DFT results

Se2 Ti3 (space group I4/mmm), free-standing 2D crystal, 2 layers by r2SCAN => vacuum work function 4.28 eV
W5RuIr4 (space group P4/mmm), (101) surface, 10.9 Å film by r2SCAN+D3(BJ)-ATM+SOC => vacuum work function 4.58 eV
ZrB2, (10-11) film, about 13 Å thick by HSE06 => vacuum work function 4.14 eV
Fe2Pd6Cu (space group Fmmm), (100) surface, 3.9 Å film by r2SCAN => vacuum work function 4.81 eV
Mg2YAs2, (11-20) film, about 11 Å thick (on the ordered crystal's own axes), with Al for the outermost Mg by TASK => vacuum work function 3.76 eV
Al2 Rh1(10-10) surface (space group P-62m), 6.1 Å film by PBEsol => vacuum work function 4.64 eV
Au1 Co3 Sn2(10-10) surface (space group P-3m1), 3.7 Å film by PBEsol => vacuum work function 4.40 eV
Al3 Mg1 Ru2, (110) surface slab, about 9 Å thick (on the ordered crystal's own axes), with In for the outermost Al by HSE06 => vacuum work function 4.27 eV
Cu1 Ga1 Zr1(11-20) surface (space group P-6m2), 8.3 Å film by HSE06 (remark: doubtful: the cells may differ in a second way, such as a distortion that only some of them made, so their differences needn't come from the stated change) => vacuum work function 4.29 eV
Pd8 S1 Si2(110) surface (space group C2/m), 3.8 Å film by PBEsol => vacuum work function 4.65 eV
Mg4Ag5Zn (space group P4/mmm), (110) surface, 4.6 Å film by r2SCAN => vacuum work function 3.90 eV
Au4 Pd1 Sc1(010) surface (space group C2/m), 4.3 Å film by v2-sregTM => vacuum work function 4.96 eV
PtPd8 (space group I4/mmm), (001) surface, 3.9 Å film by r2SCAN => vacuum work function 5.08 eV
Mo1 Se4 Ta1 (space group Pmma), free-standing 2D crystal, 4 layers by vdW-DF2 => vacuum work function 5.90 eV
La5 Sc1 Zn4, (110) surface slab, about 8 Å thick, with Hg for the outermost Zn by optPBE-vdW => vacuum work function 3.51 eV
Cu4 Mg1 P2, (001) surface slab, about 9 Å thick (on the ordered crystal's own axes), with Ca for the outermost Mg by r2SCAN => vacuum work function 4.19 eV